{"compound": "SiCl(CH3)2(ads) on Ru(0001)", "method": "rev-vdW-DF2", "minimum bond length from adsorbed-species silicon to surface ruthenium [Å]": 2.38, "minimum bond length from adsorbed-species chlorine to surface ruthenium [Å]": 2.47, "carbon–silicon bond length in the adsorbate [Å]": 1.89, "silicon–chlorine bond length in the adsorbate [Å]": 2.27}
{"compound": "α-quartz SiO2(0001) with 9.7 F per nm²", "system": "etch step (*O)SiF3 + HF(g) + HF(g) → *OH + HF(g) + SiF4(g) (HF breaking the last Si-O back bond, with a second HF as the proton's relay; once the site has reacted with 1 HF), 1.44 nm² cell", "method": "HSE06-D3(BJ)//r2SCAN+rVV10 with a ωB97M-V cluster correction", "remark": "r2SCAN+rVV10 missed its lab check on barriers; a higher saddle may lie on the way; the saddle covers only a later part of the step; the saddle covers only part of the step", "activation energy of the reverse reaction starting from the adsorbed products [eV]": 1.71}
{"compound": "rhombohedral ZnInGaO4", "space_group": "R3m, rhombohedral", "system": "K at an interstitial site (K_i)", "method": "HSE06 + a hydrogenic model with r2SCAN's band mass", "remark": "a lower state may be missing; the host's gap may be too narrow; this method missed its lab check", "(0/+) charge transition level above the VBM [eV]": 3.01, "donor ionization energy (0/+) [eV]": 0.03}
{"compound": "loss of one H atom from adsorbed SiHBr to the Mo(321) surface, leaving SiBr* and H*", "method": "harmonic transition-state theory on optB88-vdW//rev-vdW-DF2", "remark": "the same calculation in rev-vdW-DF2 missed its lab check on barriers; the path may rise further; only an estimate, as no saddle converged", "log₁₀ of the forward rate constant k_f (s⁻¹) at 200 °C": 10.7, "log₁₀ of the forward rate constant k_f (s⁻¹) at 300 °C": 11.2, "log₁₀ of the forward rate constant k_f (s⁻¹) at 400 °C": 11.4, "log10 of the backward rate constant in site⁻¹ s⁻¹ at 300 °C and unit coverages": 13.1}
{"compound": "amorphous Si3N4 with 4.3 NH2 and 4.3 NH per nm²", "system": "tricarbonyl(trimethylenemethane)ruthenium adsorbed on a full inhibitor layer of 2,2,6,6-tetramethyl-3,5-heptanedione (enol) (bound by Hthd + NH2* → C11H19O2* + NH3; 1.7 per nm²), less one molecule per cell,, 1.16 nm² cell, gas at 10 Pa", "method": "transition-state theory on HSE06-D3(BJ)//r2SCAN+rVV10", "remark": "not checked against measurements; one patch of a glass that a learned potential made; the reference layer relaxed to a lower form; the slab has a lower form; with estimated vibrations", "log10 θ_eq of the intact molecule at 250 °C, neglecting reactions": -6.9}
{"compound": "a-InGaZnO (In:Ga:Zn = 2:2:1)", "system": "Ga atom (bonded to 5 O at 1.88 to 2.09 Å), melt-quench model no. 2, without defects", "method": "DFT-r2SCAN", "remark": "such values missed their lab check; a learned potential made the glass", "nuclear quadrupole coupling constant C_Q of ⁷¹Ga [MHz]": -11.6, "quadrupolar asymmetry": 0.24}
{"compound": "monoclinic ZrO2", "system": "O–O complex (O_i–O_i), charge +2, atom: Zr with 8 O at 2.08 to 2.35 Å, 2.2 Å from the defect", "method": "DFT-r2SCAN", "ground-state Bader charge of Zr [e]": 2.66, "defect-induced change in the Bader charge on zirconium [e]": 0.00}
{"compound": "Si-I", "system": "C-vacancy complex (C_Si–V_Si), spin state with total moment 1 μB for defect charge -1 and 0 μB for defect charge -2", "method": "DFT-HSE06", "remark": "the spin is unsure; such barriers missed their lab check, and real ones can be far lower", "classical electron capture barrier at charge -1 from the configuration coordinate diagram [eV]": 0.05, "non-radiative electron-capture barrier by Marcus theory, starting from charge state -1 [eV]": 0.02, "Marcus barrier for hole capture in charge state -2 [eV]": 0.47}
{"compound": "Ti(C6H6)2(ads) on TiN(100) with N/Ti termination", "method": "optB88-vdW//rev-vdW-DF2", "remark": "the same calculation in rev-vdW-DF2 missed its lab check on binding energies", "harmonic ΔG_ads at 200 °C, 10 Pa [eV]": 0.20, "harmonic ΔG_ads at 300 °C, 10 Pa [eV]": 0.46, "harmonic ΔG_ads at 400 °C, 10 Pa [eV]": 0.71}
{"compound": "gaseous CF3CHFCF3", "system": "name: 1,1,1,2,3,3,3-heptafluoropropane", "method": "B2GP-PLYP-D3(BJ)//ωB97X-D3(BJ)", "vertical ionisation energy (VIE) [eV]": 13.63, "adiabatic ionization potential [eV]": 12.35}
{"compound": "clean (-111)-oriented monoclinic HfO2 surface", "system": "F atom (in F5Mo; bonded to Mo; one of 2 alike) of the adsorbed product of the step MoF6 → MoF5* + F*, coverage = 0.76/nm2", "method": "PBEsol ΔSCF on r2SCAN+rVV10 geometries", "remark": "its lab check passed, but had no case like this; the product may have lower forms", "binding energy E_b of the fluorine 1s level with respect to the vacuum level of the surface without adsorbates (calibrated to one measured line) [eV]": 689.90}
{"compound": "cubic Nb", "space_group": "Im-3m, cubic", "system": "substitutional Te solute on the Nb site at a coherent (112) twin boundary, after shear displacement parallel to the boundary plane, starting from the ideal structure", "method": "DFT-r2SCAN", "Bader charge of Te at the site nearest the fault plane [e]": -1.10, "nearest-neighbor distance of Te on the site nearest the fault plane [Å]": 2.88, "QTAIM charge of Te at a site remote from the fault [e]": -1.10, "shortest interatomic distance to Te at a site far from the fault [Å]": 2.922, "relaxation volume at a bulk-like site far from the fault plane [Å³]": 2.5}
{"compound": "H_Si defect 3.0 Å beneath the Co/Si-terminated (100) surface of CoSi", "system": "H sits at the side of the vacancy, whose formation is included", "method": "RPBE on rescaled rev-vdW-DF2 geometries", "remark": "the same calculation in rev-vdW-DF2 missed its lab check on pure metals", "solute segregation energy (zero at the corresponding site 4.4 Å deep, negative where this site is more stable) [eV]": 0.01}
{"compound": "gaseous MoH2Cl4", "system": "name: tetrachlorodihydridomolybdenum", "method": "ωB97X-D3(BJ)", "remark": "the neutral has a lower form", "θ_max(Cl–Mo–H) [degrees]": 137, "H–Mo–H angle [degrees]": 57}
{"compound": "hydroxylated α-Al2O3(0001) slab carrying 15.3 bridging OH groups per square nanometer of surface", "system": "Al atom (bonded to 3 Br, and to 3 O of the surface) of intact adsorbed AlBr3, coverage = 0.73/nm2", "method": "PBEsol ΔSCF on r2SCAN+rVV10 geometries", "remark": "its lab check passed, but had no case like this; its calibration, in a metal, may not carry over", "binding energy E_b of the aluminum 2p3/2 level with respect to the vacuum level of the surface without adsorbates (calibrated to one measured line) [eV]": 78.50}
{"compound": "loss of one H atom from adsorbed CCHCHCCCHO to the Ir(211) surface, leaving CCHCHCCCO* and H*", "method": "harmonic transition-state theory on rev-vdW-DF2", "remark": "this method missed its lab check on barriers", "log₁₀ of the forward rate constant k_f (s⁻¹) at 200 °C": 7.0, "log₁₀ of the forward rate constant k_f (s⁻¹) at 300 °C": 8.2, "log₁₀ of the forward rate constant k_f (s⁻¹) at 400 °C": 9.1, "log10 of the backward rate constant in site⁻¹ s⁻¹ at 300 °C and unit coverages": 5.4}
{"compound": "gas-phase dissociative electron attachment e⁻ + SnH2Ph → SnHPh⁻ + H", "method": "PBE0-D3(BJ)//ωB97X-D3(BJ)", "remark": "not checked against measurements", "thermodynamic threshold energy at 0 K [eV]": 0.64}
{"compound": "methylated silica glass (SiCOH) with three Si atoms per methyl group (simulation cell Si30C10O55H30)", "system": "reaction Si-O + H2O → Si-OH + H-O of one molecule with one Si-O bond, minimum from a search over such bonds", "method": "rev-vdW-DF2 on r2SCAN+rVV10 geometries", "remark": "the same calculation in r2SCAN+rVV10 missed its lab check on reaction energies; the glass is a bond-switching model", "product-state energy with the free molecule plus empty glass as the zero of energy (negative = more stable) [eV]": -0.74}
{"compound": "the reaction CH3CH* → CH3C* + H* on Ni-terminated δ-Ni2Si(100) (axes b < a < c)", "method": "RPBE//rev-vdW-DF2", "remark": "not checked against measurements", "surface reaction energy ΔE, each adsorbate in its own cell [eV]": 0.41}
{"compound": "a shorted capacitor of tetragonal (P4mm) PbTiO3 (001) between Pt(001) electrodes", "system": "16 cation planes thick, ending in TiO2 below and PbO above, fcc Pt strained to fit the film, abrupt single-domain model", "method": "TASK on r2SCAN+rVV10 geometries", "remark": "not checked against measurements; a band edge is near the Fermi level in r2SCAN+rVV10, so carriers may spill into the film; such voltages were far off in lab checks, mostly with the wrong sign", "(φ_n^top − φ_n^bottom)/e at zero displacement field [V]": 0.65}
{"compound": "adsorbed Se atom on an isolated WSe2 monolayer (2H polytype) with both in-plane lattice constants expanded by 2%", "method": "r2SCAN+rVV10", "remark": "not checked against measurements", "formation energy in the neutral charge state (μ_Se from bulk Se) [eV]": 1.41, "neutral defect formation energy (W-rich) [eV]": 2.20, "neutral defect formation energy (Se-rich) [eV]": 1.41}
{"compound": "pair of neutral N and Te atoms in vacuum", "system": "lowest potential curve found, separated-atom asymptote set to zero", "method": "scalar-relativistic PBE0", "remark": "not checked against measurements", "potential energy of interaction with the atoms 1 Å apart [eV]": 66.19, "potential energy of interaction with the atoms 1.1 Å apart [eV]": 39.95, "potential energy of interaction with the atoms 1.2 Å apart [eV]": 22.69, "potential energy of interaction with the atoms 1.3 Å apart [eV]": 11.73, "potential energy of interaction with the atoms 1.4 Å apart [eV]": 4.979, "potential energy of interaction with the atoms 1.5 Å apart [eV]": 0.986}
{"compound": "GaMe3 adsorbed on bare rutile SnO2(110)", "system": "not dissociated, surface concentration 0.78E14 cm-2", "method": "HSE06-D3//r2SCAN+rVV10", "remark": "not checked against measurements; depends on the slab's thickness; at best metastable, as a reacted form is lower in r2SCAN+rVV10", "E_ads (negative for stable adsorption) [eV]": -1.30}
{"compound": "buckled-dimer p(2×2) phase of the clean Si0.5Ge0.5 (100) face", "system": "reaction B2H6 → B2H5* + H*, at a gas pressure of 10 Pa, in a 1.22 nm² simulation cell", "method": "transition-state theory on rev-vdW-DF2//r2SCAN+rVV10", "remark": "this method missed its lab check on sticking probabilities; a lower path may exist; one random arrangement of the alloy; other bonds change too", "Arrhenius activation energy E_a with the adsorbed state as initial state, T = 250 °C [eV]": 0.16, "lg(k/s⁻¹) for the reaction starting from the adsorbed state, 250 °C": 10.1, "log10 of the back-reaction rate constant in s⁻¹ at 250 °C": 3.1, "log10 of the gross forward rate per site in s⁻¹ at 250 °C, not corrected for the reverse reaction": 2.0}